Calculated properties

Formula & Method & Remark & Energy difference ΔE with respect to the zincblende phase [meV atom⁻¹] \\
\hline
wurtzite aluminum antimonide & WC & doubtful: it includes the strain energy of another functional's geometry & 3.18 \\